Computed values

r²SCAN+U shifted to the HSE06 gap run on Mn2SiO5 (Pnnm) finished: optical absorption edge at 1 μm⁻¹ (direct transitions only) = 2.94 eV, calculated onset–gap separation (E_onset − E_gap) = 0.07 eV, optical absorption edge at 10 μm⁻¹ (direct transitions only) = 3.09 eV, 589 nm absorption coefficient due to k-conserving transitions = 0.00 per μm, ideal solar cell efficiency for a 0.5 μm thick absorber with direct absorption only = 5.2 %
r²SCAN shifted to the HSE06 gap run on Cs2Cu3HfF12 (R-3m) finished: optical absorption edge at 1 μm⁻¹ (direct transitions only) = 5.02 eV, calculated onset–gap separation (E_onset − E_gap) = 0.29 eV, optical absorption edge at 10 μm⁻¹ (direct transitions only) = 5.75 eV, 589 nm absorption coefficient due to k-conserving transitions = 0.00 per μm, ideal solar cell efficiency for a 0.5 μm thick absorber with direct absorption only = 0.0 %
r²SCAN+U shifted to the HSE06 gap run on CrCl2 (P21/c) finished: optical absorption edge at 1 μm⁻¹ (direct transitions only) = 3.63 eV, calculated onset–gap separation (E_onset − E_gap) = 0.11 eV, optical absorption edge at 10 μm⁻¹ (direct transitions only) = 3.72 eV, 589 nm absorption coefficient due to k-conserving transitions = 0.00 per μm, ideal solar cell efficiency for a 0.5 μm thick absorber with direct absorption only = 0.7 %
r²SCAN+rVV10 shifted to the HSE06 gap run on Hg2SBrCl (C2/m) finished: optical absorption edge at 1 μm⁻¹ (direct transitions only) = 2.85 eV, calculated onset–gap separation (E_onset − E_gap) = 0.28 eV, optical absorption edge at 10 μm⁻¹ (direct transitions only) = 3.35 eV, 589 nm absorption coefficient due to k-conserving transitions = 0.00 per μm, ideal solar cell efficiency for a 0.5 μm thick absorber with direct absorption only = 5.6 %
r²SCAN shifted to the HSE06 gap + SOC run on Na2LiI2Br (Cmc21) finished: optical absorption edge at 1 μm⁻¹ (direct transitions only) = 4.80 eV, calculated onset–gap separation (E_onset − E_gap) = 0.07 eV, optical absorption edge at 10 μm⁻¹ (direct transitions only) = 5.90 eV, 589 nm absorption coefficient due to k-conserving transitions = 0.00 per μm, ideal solar cell efficiency for a 0.5 μm thick absorber with direct absorption only = 0.0 %
r²SCAN shifted to the HSE06 gap run on perovskite HoScO3 (remark: 4f levels left out) finished: optical absorption edge at 1 μm⁻¹ (direct transitions only) = 6.50 eV, calculated onset–gap separation (E_onset − E_gap) = 0.11 eV, optical absorption edge at 10 μm⁻¹ (direct transitions only) = 6.74 eV, 589 nm absorption coefficient due to k-conserving transitions = 0.00 per μm, ideal solar cell efficiency for a 0.5 μm thick absorber with direct absorption only = 0.0 %
r²SCAN+U shifted to the HSE06 gap run on Ag2NiPdF6 (P-1) finished: optical absorption edge at 1 μm⁻¹ (direct transitions only) = 3.12 eV, calculated onset–gap separation (E_onset − E_gap) = 0.14 eV, optical absorption edge at 10 μm⁻¹ (direct transitions only) = 3.98 eV, 589 nm absorption coefficient due to k-conserving transitions = 0.00 per μm, ideal solar cell efficiency for a 0.5 μm thick absorber with direct absorption only = 3.3 %
r²SCAN shifted to the HSE06 gap run on ZnS (P3m1) finished: optical absorption edge at 1 μm⁻¹ (direct transitions only) = 3.43 eV, calculated onset–gap separation (E_onset − E_gap) = 0.03 eV, optical absorption edge at 10 μm⁻¹ (direct transitions only) = 4.66 eV, 589 nm absorption coefficient due to k-conserving transitions = 0.00 per μm, ideal solar cell efficiency for a 0.5 μm thick absorber with direct absorption only = 1.5 %
r²SCAN shifted to the HSE06 gap + SOC run on Cs2CdI3Cl (Immm) finished: optical absorption edge at 1 μm⁻¹ (direct transitions only) = 2.88 eV, calculated onset–gap separation (E_onset − E_gap) = 0.24 eV, optical absorption edge at 10 μm⁻¹ (direct transitions only) = 4.01 eV, 589 nm absorption coefficient due to k-conserving transitions = 0.00 per μm, ideal solar cell efficiency for a 0.5 μm thick absorber with direct absorption only = 5.5 %
r²SCAN+U shifted to the HSE06 gap run on CaMnO3 (P6322) finished: optical absorption edge at 1 μm⁻¹ (direct transitions only) = 4.15 eV, calculated onset–gap separation (E_onset − E_gap) = 0.03 eV, optical absorption edge at 10 μm⁻¹ (direct transitions only) = 4.54 eV, 589 nm absorption coefficient due to k-conserving transitions = 0.00 per μm, ideal solar cell efficiency for a 0.5 μm thick absorber with direct absorption only = 0.0 %
r²SCAN shifted to the HSE06 gap run on MgMnS2 (R3m) finished: optical absorption edge at 1 μm⁻¹ (direct transitions only) = 3.92 eV, calculated onset–gap separation (E_onset − E_gap) = 0.30 eV, optical absorption edge at 10 μm⁻¹ (direct transitions only) = 4.25 eV, 589 nm absorption coefficient due to k-conserving transitions = 0.00 per μm, ideal solar cell efficiency for a 0.5 μm thick absorber with direct absorption only = 0.1 %
r²SCAN shifted to the HSE06 gap run on K3AcSb2O6 (P-3m1) finished: optical absorption edge at 1 μm⁻¹ (direct transitions only) = 4.44 eV, calculated onset–gap separation (E_onset − E_gap) = 0.35 eV, optical absorption edge at 10 μm⁻¹ (direct transitions only) = 4.48 eV, 589 nm absorption coefficient due to k-conserving transitions = 0.00 per μm, ideal solar cell efficiency for a 0.5 μm thick absorber with direct absorption only = 0.0 %
r²SCAN+rVV10 shifted to the HSE06 gap run on CsGaCl4 (Pnma) finished: optical absorption edge at 1 μm⁻¹ (direct transitions only) = 6.25 eV, calculated onset–gap separation (E_onset − E_gap) = 0.11 eV, optical absorption edge at 10 μm⁻¹ (direct transitions only) = 6.62 eV, 589 nm absorption coefficient due to k-conserving transitions = 0.00 per μm, ideal solar cell efficiency for a 0.5 μm thick absorber with direct absorption only = 0.0 %
r²SCAN shifted to the HSE06 gap run on Al4As2O9 (Pbam) finished: optical absorption edge at 1 μm⁻¹ (direct transitions only) = 5.66 eV, calculated onset–gap separation (E_onset − E_gap) = 0.44 eV, optical absorption edge at 10 μm⁻¹ (direct transitions only) = 6.12 eV, 589 nm absorption coefficient due to k-conserving transitions = 0.00 per μm, ideal solar cell efficiency for a 0.5 μm thick absorber with direct absorption only = 0.0 %
r²SCAN shifted to the HSE06 gap run on YbAgF4 (I4/mcm) finished: optical absorption edge at 1 μm⁻¹ (direct transitions only) = 3.79 eV, calculated onset–gap separation (E_onset − E_gap) = 0.00 eV, optical absorption edge at 10 μm⁻¹ (direct transitions only) = 3.79 eV, 589 nm absorption coefficient due to k-conserving transitions = 0.00 per μm, ideal solar cell efficiency for a 0.5 μm thick absorber with direct absorption only = 0.3 %
r²SCAN+U shifted to the HSE06 gap run on TbCrTeO6 (P-31c) (remark: 4f levels left out) finished: optical absorption edge at 1 μm⁻¹ (direct transitions only) = 4.78 eV, calculated onset–gap separation (E_onset − E_gap) = 0.30 eV, optical absorption edge at 10 μm⁻¹ (direct transitions only) = 4.97 eV, 589 nm absorption coefficient due to k-conserving transitions = 0.00 per μm, ideal solar cell efficiency for a 0.5 μm thick absorber with direct absorption only = 0.0 %
r²SCAN+U shifted to the HSE06 gap run on RbNa2CeCl6 (R3) finished: optical absorption edge at 1 μm⁻¹ (direct transitions only) = 6.49 eV, calculated onset–gap separation (E_onset − E_gap) = 1.62 eV, optical absorption edge at 10 μm⁻¹ (direct transitions only) = 7.77 eV, 589 nm absorption coefficient due to k-conserving transitions = 0.00 per μm, ideal solar cell efficiency for a 0.5 μm thick absorber with direct absorption only = 0.0 %
r²SCAN shifted to the HSE06 gap run on TbMoO4Br (P-1) (remark: 4f levels left out) finished: optical absorption edge at 1 μm⁻¹ (direct transitions only) = 3.92 eV, calculated onset–gap separation (E_onset − E_gap) = 1.10 eV, optical absorption edge at 10 μm⁻¹ (direct transitions only) = 4.40 eV, 589 nm absorption coefficient due to k-conserving transitions = 0.00 per μm, ideal solar cell efficiency for a 0.5 μm thick absorber with direct absorption only = 0.6 %
r²SCAN shifted to the HSE06 gap + SOC run on Rb2PbCl4 (Pbam) finished: optical absorption edge at 1 μm⁻¹ (direct transitions only) = 4.10 eV, calculated onset–gap separation (E_onset − E_gap) = 0.40 eV, optical absorption edge at 10 μm⁻¹ (direct transitions only) = 4.38 eV, 589 nm absorption coefficient due to k-conserving transitions = 0.00 per μm, ideal solar cell efficiency for a 0.5 μm thick absorber with direct absorption only = 0.0 %
r²SCAN+rVV10 shifted to the HSE06 gap run on C2H2KN5O2 (P21/c) finished: optical absorption edge at 1 μm⁻¹ (direct transitions only) = 5.41 eV, calculated onset–gap separation (E_onset − E_gap) = 0.01 eV, optical absorption edge at 10 μm⁻¹ (direct transitions only) = 5.41 eV, 589 nm absorption coefficient due to k-conserving transitions = 0.00 per μm, ideal solar cell efficiency for a 0.5 μm thick absorber with direct absorption only = 0.0 %
r²SCAN+rVV10 shifted to the HSE06 gap run on TlMgPuBr6 (P-31c) finished: optical absorption edge at 1 μm⁻¹ (direct transitions only) = 3.69 eV, calculated onset–gap separation (E_onset − E_gap) = 0.41 eV, optical absorption edge at 10 μm⁻¹ (direct transitions only) = 5.67 eV, 589 nm absorption coefficient due to k-conserving transitions = 0.00 per μm, ideal solar cell efficiency for a 0.5 μm thick absorber with direct absorption only = 0.5 %
r²SCAN shifted to the HSE06 gap run on Li3Zn(CO3)(PO4) (P21) finished: optical absorption edge at 1 μm⁻¹ (direct transitions only) = 7.34 eV, calculated onset–gap separation (E_onset − E_gap) = 0.79 eV, optical absorption edge at 10 μm⁻¹ (direct transitions only) = 8.29 eV, 589 nm absorption coefficient due to k-conserving transitions = 0.00 per μm, ideal solar cell efficiency for a 0.5 μm thick absorber with direct absorption only = 0.0 %
r²SCAN+U shifted to the HSE06 gap run on Na5LiMn2(CO3)2(PO4)2 (Pm) finished: optical absorption edge at 1 μm⁻¹ (direct transitions only) = 6.23 eV, calculated onset–gap separation (E_onset − E_gap) = 1.18 eV, optical absorption edge at 10 μm⁻¹ (direct transitions only) = 7.69 eV, 589 nm absorption coefficient due to k-conserving transitions = 0.00 per μm, ideal solar cell efficiency for a 0.5 μm thick absorber with direct absorption only = 0.0 %
r²SCAN shifted to the HSE06 gap run on MgS (R3m) finished: optical absorption edge at 1 μm⁻¹ (direct transitions only) = 4.60 eV, calculated onset–gap separation (E_onset − E_gap) = 0.07 eV, optical absorption edge at 10 μm⁻¹ (direct transitions only) = 5.57 eV, 589 nm absorption coefficient due to k-conserving transitions = 0.00 per μm, ideal solar cell efficiency for a 0.5 μm thick absorber with direct absorption only = 0.0 %
r²SCAN shifted to the HSE06 gap run on Ca4NF5 (Immm) finished: optical absorption edge at 1 μm⁻¹ (direct transitions only) = 3.65 eV, calculated onset–gap separation (E_onset − E_gap) = 0.09 eV, optical absorption edge at 10 μm⁻¹ (direct transitions only) = 4.83 eV, 589 nm absorption coefficient due to k-conserving transitions = 0.00 per μm, ideal solar cell efficiency for a 0.5 μm thick absorber with direct absorption only = 0.7 %
r²SCAN+rVV10 shifted to the HSE06 gap run on C12H15Cl2O4P (P21) finished: optical absorption edge at 1 μm⁻¹ (direct transitions only) = 5.16 eV, calculated onset–gap separation (E_onset − E_gap) = 0.03 eV, optical absorption edge at 10 μm⁻¹ (direct transitions only) = 5.18 eV, 589 nm absorption coefficient due to k-conserving transitions = 0.00 per μm, ideal solar cell efficiency for a 0.5 μm thick absorber with direct absorption only = 0.0 %
r²SCAN shifted to the HSE06 gap run on CuAu-ordered CuAlS2 finished: optical absorption edge at 1 μm⁻¹ (direct transitions only) = 2.90 eV, calculated onset–gap separation (E_onset − E_gap) = 0.13 eV, optical absorption edge at 10 μm⁻¹ (direct transitions only) = 4.20 eV, 589 nm absorption coefficient due to k-conserving transitions = 0.00 per μm, ideal solar cell efficiency for a 0.5 μm thick absorber with direct absorption only = 5.3 %
r²SCAN shifted to the HSE06 gap run on PdTaF6 (I4/mmm) finished: optical absorption edge at 1 μm⁻¹ (direct transitions only) = 3.16 eV, calculated onset–gap separation (E_onset − E_gap) = 0.19 eV, optical absorption edge at 10 μm⁻¹ (direct transitions only) = 5.02 eV, 589 nm absorption coefficient due to k-conserving transitions = 0.00 per μm, ideal solar cell efficiency for a 0.5 μm thick absorber with direct absorption only = 1.6 %
r²SCAN shifted to the HSE06 gap run on NaTm(SeO4)2 (P-1) (remark: 4f levels left out) finished: optical absorption edge at 1 μm⁻¹ (direct transitions only) = 6.22 eV, calculated onset–gap separation (E_onset − E_gap) = 0.59 eV, optical absorption edge at 10 μm⁻¹ (direct transitions only) = 6.81 eV, 589 nm absorption coefficient due to k-conserving transitions = 0.00 per μm, ideal solar cell efficiency for a 0.5 μm thick absorber with direct absorption only = 0.0 %
r²SCAN shifted to the HSE06 gap run on Sr3ScRhO6 (R-3c) finished: optical absorption edge at 1 μm⁻¹ (direct transitions only) = 4.39 eV, calculated onset–gap separation (E_onset − E_gap) = 0.18 eV, optical absorption edge at 10 μm⁻¹ (direct transitions only) = 4.53 eV, 589 nm absorption coefficient due to k-conserving transitions = 0.00 per μm, ideal solar cell efficiency for a 0.5 μm thick absorber with direct absorption only = 0.0 %
r²SCAN shifted to the HSE06 gap run on YNb3(PO4)6 (R3) finished: optical absorption edge at 1 μm⁻¹ (direct transitions only) = 4.63 eV, calculated onset–gap separation (E_onset − E_gap) = 0.03 eV, optical absorption edge at 10 μm⁻¹ (direct transitions only) = 4.74 eV, 589 nm absorption coefficient due to k-conserving transitions = 0.00 per μm, ideal solar cell efficiency for a 0.5 μm thick absorber with direct absorption only = 0.0 %
r²SCAN shifted to the HSE06 gap + SOC run on BiMoO4Br (C2/m) finished: optical absorption edge at 1 μm⁻¹ (direct transitions only) = 3.36 eV, calculated onset–gap separation (E_onset − E_gap) = 0.16 eV, optical absorption edge at 10 μm⁻¹ (direct transitions only) = 3.83 eV, 589 nm absorption coefficient due to k-conserving transitions = 0.00 per μm, ideal solar cell efficiency for a 0.5 μm thick absorber with direct absorption only = 2.0 %